DFT results

We ran DFT-r2SCAN on hexagonal Hf3C2P (P6_3/mmc) and found that its ⟨q_Bader⟩(Hf) is 1.96 e, its ⟨q_Bader⟩(C) is -2.16 e and its ⟨q_Bader⟩(P) is -1.57 e. When V6Mo5Mn (Immm) is calculated with DFT-r2SCAN, the ⟨q_Bader⟩(V) is 0.64 e, the ⟨q_Bader⟩(Mo) is -0.68 e and the ⟨q_Bader⟩(Mn) is -0.45 e. When α-GaO(OH) is calculated with DFT-r2SCAN, the ⟨q_Bader⟩(Ga) is 2.02 e, the ⟨q_Bader⟩(O) is -1.33 e and the ⟨q_Bader⟩(H) is 0.64 e. When monoclinic BaBi2 (P2_1/m) is calculated with r2SCAN+rVV10, the ⟨q_Bader⟩(Ba) is 1.23 e and the ⟨q_Bader⟩(Bi) is -0.61 e. We ran DFT-r2SCAN on tetragonal MgMnIr2 (P4/mmm) and found that its ⟨q_Bader⟩(Mg) is 1.61 e, its ⟨q_Bader⟩(Mn) is 0.97 e and its ⟨q_Bader⟩(Ir) is -1.29 e. When Y5In2Te2 (Cmce) is calculated with r2SCAN+rVV10, the ⟨q_Bader⟩(Y) is 1.47 e, the ⟨q_Bader⟩(In) is -2.02 e and the ⟨q_Bader⟩(Te) is -1.65 e. We ran r2SCAN+rVV10 on orthorhombic CsCdCmSe3 (Cmcm) and found that its ⟨q_Bader⟩(Cs) is 0.81 e, its ⟨q_Bader⟩(Cd) is 0.66 e, its average Bader charge of Cm is 1.77 e and its ⟨q_Bader⟩(Se) is -1.08 e. We ran DFT-r2SCAN on La2NiPd4As3 (P-4m2) and found that its ⟨q_Bader⟩(La) is 1.63 e, its ⟨q_Bader⟩(Ni) is -0.01 e, its ⟨q_Bader⟩(Pd) is -0.48 e and its ⟨q_Bader⟩(As) is -0.45 e. We ran DFT-r2SCAN on orthorhombic ordered ScGa1.5Al0.5 (Fmmm) and found that its ⟨q_Bader⟩(Sc) is 1.39 e, its ⟨q_Bader⟩(Ga) is -1.17 e and its ⟨q_Bader⟩(Al) is 0.73 e. When tetragonal YScPd2 (P4/mmm) is calculated with DFT-r2SCAN, the ⟨q_Bader⟩(Y) is 1.63 e, the ⟨q_Bader⟩(Sc) is 1.60 e and the ⟨q_Bader⟩(Pd) is -1.62 e. When triclinic C28H28O2P2 (P-1) is calculated with r2SCAN+rVV10, the ⟨q_Bader⟩(C) is -0.18 e, the ⟨q_Bader⟩(H) is 0.06 e, the ⟨q_Bader⟩(P) is 3.20 e and the ⟨q_Bader⟩(O) is -1.52 e. When orthorhombic Ba3LaTe4 (Cmmm) is calculated with r2SCAN+rVV10, the ⟨q_Bader⟩(Ba) is 1.34 e, the ⟨q_Bader⟩(La) is 1.67 e and the ⟨q_Bader⟩(Te) is -1.42 e.